Simulation summary

PET-OMat-S (machine-learned potential) gives FeCaLiO<sub>3</sub> (space group No. 5) a Hill-averaged shear modulus G<sub>H</sub> of 54.73 GPa, an aggregate Young's modulus Y (VRH) of 139.1 GPa, a highest Γ-point phonon frequency of the simulation cell of 541.6 cm⁻¹, a Poisson's ratio (Hill) of 0.271, a longitudinal sound speed in the polycrystalline material of 6.903 km/s and an aggregate shear-wave velocity V<sub>S</sub> of 3.869 km/s.

HLE17 predicts that Al<sub>5</sub>NiMn<sub>4</sub> (space group No. 123) has a theoretical electronic band gap of 0.00 eV.